Simulation summary

| Formula | Case | Method | Remark | Modification-induced vacuum level shift, measured against the potential deep inside the slab [eV] |
|---|---|---|---|---|
| hydroxylated bixbyite Y2O3(111), with 3.1 bridging OH per nm², after adsorbing 1.0 HF per nm² | 1.94 nm² cell | rev-vdW-DF2//r²SCAN+rVV10 | a rebuilt layer, which a real surface needn't reach | -0.12 |
| 4H-SiC(000-1):H (one H per top C atom) following adsorption of 4.1 HF per square nanometre | 0.98 nm² cell | rev-vdW-DF2//r²SCAN+rVV10 | a rebuilt layer, which a real surface needn't reach; on the hexagonally stacked one of this polytype's two terraces; r2SCAN+rVV10 missed its lab check on level shifts | 1.24 |
| initially bare (110)-oriented rutile GeO<sub>2</sub> after a surface uptake of 2.8 × 10¹⁴ HBr/cm² | 1.07 nm² cell | r²SCAN+rVV10 | sensitive to the slab's thickness | -0.29 |
| a rearranged form of bare β-Si3N4(0001), after adsorbing 2.7 Cl per nm² | 1.50 nm² cell | HSE06//r²SCAN+rVV10 | a rebuilt layer, which a real surface needn't reach | 0.26 |
| initially bare GaAs(110) surface at HCl coverage of 6.7 nm⁻² | 1.35 nm² cell | RPBE//r²SCAN+rVV10 | a rebuilt layer, which a real surface needn't reach; r2SCAN+rVV10 missed its lab check on level shifts | -0.32 |
| initially bare Si(111), with adatoms and rest atoms (2×2), after adsorbing 15.6 Br per nm² | 1.53 nm² cell | r²SCAN+rVV10 | a rebuilt layer, which a real surface needn't reach; this method missed its lab check on level shifts | 0.94 |
| OH/H-terminated GaN(10-10) (OH on every top Ga, H on every top N) with 2.0 OH nm⁻² exchanged for Br | 0.99 nm² cell | RPBE//r²SCAN+rVV10 | - | 0.47 |
| rearranged bare monoclinic ZrO<sub>2</sub>(001) after adsorption of 11.2 HCl/nm² | 1.07 nm² cell | HSE06//r²SCAN+rVV10 | a rebuilt layer, which a real surface needn't reach | 1.21 |
| initially bare rutile SnO2(110), after replacing 4.7 O per nm² by S | 1.29 nm² cell | RPBE//r²SCAN+rVV10 | sensitive to the slab's thickness | -0.39 |
| diamond(100)-(2×1), with one H on each dimer atom, after adsorbing 2.0 O per nm² | 1.01 nm² cell | rev-vdW-DF2//r²SCAN+rVV10 | a rebuilt layer, which a real surface needn't reach; r2SCAN+rVV10 missed its lab check on level shifts | 0.31 |
| Cl-terminated Ge(100)-(2×1) (one Cl on each dimer atom) after adsorption of 3.1 O per nm² | 1.28 nm² cell | HSE06//r²SCAN+rVV10 | a rebuilt layer, which a real surface needn't reach; r2SCAN+rVV10 missed its lab check on level shifts | 0.10 |
| initially bare tetragonal SrTiO3(001), TiO2-ended, after adsorbing 2.5 HBr per nm² | 1.21 nm² cell | RPBE//r²SCAN+rVV10 | a rebuilt layer, which a real surface needn't reach | 1.09 |
| Cl/InP(110) with 1.4 Cl atoms nm⁻² adsorbed on the originally clean surface | 1.47 nm² cell | HSE06//r²SCAN+rVV10 | a rebuilt layer, which a real surface needn't reach; r2SCAN+rVV10 missed its lab check on level shifts | 0.60 |